DFT results

Q: What does r2SCAN+D3(BJ)-ATM give for Zr4TiO10 (#71)?
A: The formation enthalpy is -3.58 eV per atom.

Q: What does SevenNet-l3i5 (machine-learned potential) give for TaNb3O8 (#65) (under biaxial strain of +2% in the (001) plane)?
A: The cell volume per atom is 12.4 Å^3/atom.

Task: estimate the GGA-PBEsol result for Ga5P4Sb (I-4) (remark: doubtful).
Answer: electron band mass 0.29 m0

Task: estimate the HSE06 hybrid DFT result for a free-standing 2D crystal of Si3C5.
Answer: computed lowest direct band-gap energy E_dir 2.162 eV

Task: estimate the GGA-PBEsol result for BaSrBi (#139) (under biaxial strain of +1% in the (001) plane).
Answer: a 5.116 angstrom, lattice parameter c 18.45 angstrom, mass per unit volume 5.967 g/cc, avg. NN distance rNN 3.430 angstrom, minimum first-shell distance around Bi 3.336 angstrom and longest Bi bond length in the first coordination shell 3.700 angstrom

Task: estimate the GGA-PBE result for LiNd2AgBi4 (P-4m2).
Answer: density of states within about 0.2 eV of the Fermi energy 1.237 states/eV per atom, electron spin polarization in an energy window around EF 65.67 % and maximum site-projected spin moment 3.116 μ_B

Task: estimate the GGA-PBEsol result for NiCu4 (#166).
Answer: density of states within about 0.2 eV of the Fermi energy 0.471 states/eV per atom

Q: What does r2SCAN meta-GGA give for AgInS2 (#39)?
A: The configurational energy (I-42d ordering taken as zero) is 43.72 meV per atom.